With DFT-PBEsol, we obtain for a Va<sub>Fe</sub><sup>0</sup> center in FeAl<sub>6</sub> intermetallic (Cmcm) (supercell of 28 atoms) a N(E) within ~0.4 eV of E<sub>F</sub> of 0.415 states/eV per atom.

With DFT (LDA), we obtain for a neutral Ta vacancy in HfTa2C3 (P-3m1) (24-atom cell) a N(E) within ~0.4 eV of E<sub>F</sub> of 0.261 states/eV per atom.

Calculations on a Ta<sub>Hf</sub> center in ZrHfSe<sub>2</sub>Te<sub>2</sub> (P3m1) (1-in-4 replacement) with DFT-PBEsol yield a N(E) within ~0.4 eV of E<sub>F</sub> of 0.313 states/eV per atom.

With DFT-r2SCAN, we obtain for the zirconium titanium silicide ZrTiSi<sub>2</sub> (P2<sub>1</sub>/m) (biaxially strained by +1% in the ordered crystal's own (100) plane) a N(E) within ~0.4 eV of E<sub>F</sub> of 0.360 states/eV per atom.

Calculations on a La<sub>Ti</sub> center in 1T-TiSe<sub>2</sub> (1-in-9 replacement) with optB88-vdW yield a N(E) within ~0.4 eV of E<sub>F</sub> of 0.296 states/eV per atom.

With DFT-PBE, we obtain for an Al<sub>Cu</sub> center in copper bromide CuBr<sub>2</sub> (C2/m) (biaxial ε<sub>∥</sub> = -0.8% on (001), 25% Al) (remark: doubtful: the average over energy may be far from the value at the Fermi level itself, and can even change the other way) a N(E) within ~0.4 eV of E<sub>F</sub> of 0.524 states/eV per atom.

With TPSS, we obtain for a Mn<sub>Fe</sub> center (13-fold site) in iron phosphide Fe<sub>2</sub>P (P4/nmm) (x_Mn = 25%) a N(E) within ~0.4 eV of E<sub>F</sub> of 0.823 states/eV per atom, a spin polarization near the Fermi level of -46.47 %, a cell spin magnetic moment of 6.765 μ_B and a max. atomic spin moment m<sub>s</sub> of 2.893 μ_B.

Calculations on a Va<sub>Ti</sub><sup>0</sup> center in Ti<sub>2</sub>CN (R-3m) (supercell of 28 atoms) with DFT-PBEsol yield a N(E) within ~0.4 eV of E<sub>F</sub> of 0.222 states/eV per atom.